freestanding (112)-oriented tetragonal ZrO2 (P42/nmc) thin film with a thickness of 3 cation layers, orientation given in the axes of a 3.6 × 3.6 × 5.2 Å cell, both faces clean, constrained to its original symmetry by r2SCAN+rVV10 (remark: the same calculation in HSE06 missed its lab check; keeps its phase only while its symmetry is held; the k-mesh can miss a band edge) => ionisation energy (from the bulk band edge, mean of both faces) 6.48 eV